[PET-OMat-S (machine-learned potential)] Al3B5N8 in Cm, -1% uniaxial strain along [100]: strain energy per atom = 1.286 meV per atom, longitudinal stress in uniaxial tension (+) or compression (−) = -5.207 GPa
[GGA-PBEsol] ordered Hf₀.₂₅Zr₀.₇₅O₂ in P-4m2, +1.5% biaxial strain in the (001) plane, other dimensions held: strain energy per atom = 8.537 meV per atom, mean in-plane stress σ_∥ (positive = tensile) = 8.550 GPa
[PET-MAD-S 1.6 (machine-learned potential)] tetragonal lead titanate in P4mm, +3% biaxial strain in the (110) plane, other dimensions held: strain energy per atom = 13.81 meV per atom, mean in-plane stress σ_∥ (positive = tensile) = 5.242 GPa
[PBE+D3] In4P2AsSb in R3m, +0.8% biaxial strain in the (0001) plane: strain energy per atom = 1.232 meV per atom, mean in-plane stress σ_∥ (positive = tensile) = 0.830 GPa
[PET-OMat-S (machine-learned potential)] BeGeP₂ in I-42d, +3% uniaxial strain along [001], other dimensions held: strain energy per atom = 7.238 meV per atom, longitudinal stress in uniaxial tension (+) or compression (−) = 4.294 GPa
[PET-OMat-S (machine-learned potential)] Co-Pt-Ni-Al compound CoPt₂NiAl₄ in I4mm, -2% biaxial strain in the (001) plane: strain energy per atom = 2.765 meV per atom, mean in-plane stress σ_∥ (positive = tensile) = -1.934 GPa
[MACE-MPA-0 (machine-learned potential)] ordered W₀.₅Mo₀.₅N in P-3m1, +1% biaxial strain in the (0001) plane, other dimensions held: strain energy per atom = 6.312 meV per atom, mean in-plane stress σ_∥ (positive = tensile) = 9.779 GPa
[PBE+D3(BJ)] ordered InSe₀.₅S₀.₅ in Pm, -2% uniaxial strain along [100]: strain energy per atom = 2.013 meV per atom, longitudinal stress in uniaxial tension (+) or compression (−) = -1.137 GPa